Simulation summary

Calculations on Se on Si's site next to interstitial H in diamond cubic Si in Fd-3m (in its lowest form at each charge) with DD-r2SCAN yield an elastic dipole P at charge 0, with P_ij = P δ_ij (positive for expansion of the host) of 5.3 eV.
With LDA, we obtain for Zn/Si co-substituted wurtzite AlN with cation-site fractions of 16.7% Zn and 16.7% Si ((0001) film at -1% biaxial strain, one quasi-random Al32Zn8Si8N48 cell, lowest unconstrained path found for polarization reversal in 48 formula units) (remark: not checked against measurements) a polarisation switching barrier of 96.3 meV per formula unit.
Calculations on the Co_Al defect in rhombohedral LaAlO3 (with the pure elements as reservoirs) with r2SCAN with HSE06 band edges (remark: not checked against measurements) yield a formation energy with the Fermi level at midgap of 5.20 eV and a lowest-formation-energy charge state at midgap of 0.00 e.
Calculations on the reaction AlH3(N(CH3)3)* → AlH3* + N(CH3)3* on Mo(110) precovered with 10.7 F per nm² (1.12 nm² cell) with harmonic transition-state theory on rev-vdW-DF2 (remark: this method missed its lab check on clean surfaces' barriers; the layer rearranges into a higher form than its reference, and a lower one may exist; an adsorbed state may be short-lived; it may split as it lands; the layer has a lower arrangement that the search missed; the barrier may be too high, as the path starts above the reactants' lowest state; only an estimate, as no saddle converged; may be too fast, as any rise to the separated fragments isn't counted) yield a log10 of the rate constant of the forward reaction in s⁻¹ at 200 °C of -6.1, a log10 of the rate constant of the forward reaction in s⁻¹ at 300 °C of -2.6 and a log10 of the rate constant of the forward reaction in s⁻¹ at 400 °C of -0.2.
With RPBE on rescaled r2SCAN geometries, we obtain for the S_i defect in hexagonal TaSi2 in P6222 (most stable site, S taken from H2S with release of H2) (remark: not checked against measurements) a dissolution energy neglecting zero-point vibrations of 5.45 eV and a ZPE-corrected solution energy (ZPE from r2SCAN) of 5.38 eV.
Calculations on gaseous SiBr(OMe) (name: bromo(methoxo)silicon) with binary-encounter-Bethe (BEB) theory on G0W0 levels//ωB97X-D3(BJ) (remark: not checked against measurements) yield a Maxwell-averaged electron ionisation rate coefficient ⟨σv⟩ at T_e = 2 eV of 4.1e-16 m³/s, a Maxwell-averaged electron ionisation rate coefficient ⟨σv⟩ at T_e = 3 eV of 3.2e-15 m³/s, a Maxwell-averaged electron ionisation rate coefficient ⟨σv⟩ at T_e = 5 eV of 2e-14 m³/s and a Maxwell-averaged electron ionisation rate coefficient ⟨σv⟩ at T_e = 10 eV of 9.4e-14 m³/s.
With HSE06 ΔSCF on r2SCAN+rVV10 geometries, we obtain for an Al atom (bonded to 3 O and Al of the surface) of the adsorbed product of the step O-H* + (O)2AlEt* → (O)3Al* + C2H6 (earlier: AlEt3 monomer binds at O-H and loses Et as C2H6, then the grafted group loses Et as C2H6 to another O-H) on hydroxyl-covered (0001) face of alpha-Al2O3 bearing 15.3 bridged OH groups per square nanometre (coverage 0.73 per nm²) (remark: its lab check passed, but had no case like this; the product may have lower forms) a binding energy offset of the aluminum 2p3/2 photoemission peak from the substrate's own peak of -0.05 eV.
With rev-vdW-DF2, we obtain for the band of the Si-O stretch of OH bonded to Hf and Si (one mode per cell) at the reacting site before the step O-Hf(OMe)3* → O-HfH(OMe)2* + H2C=O (earlier: Hf(OMe)4 monomer binds at O-H and loses OMe as MeOH) on hydroxylated (101) face of α-cristobalite SiO2 with 4.9 OH nm⁻² present as single silanols (1.6 nm² cell) an average bond length for the stretching mode of 1.679 Å.